Computed values

We ran PBEsol on the (10-11) surface of FeCo2Ni2 (space group R-3m) (8.5 Å film) and found that its density of states within about 0.2 eV of the Fermi level is 1.043 states/eV per atom, its spin polarisation near the Fermi level is -67.78 % and its largest spin moment on one atom is 2.757 μB.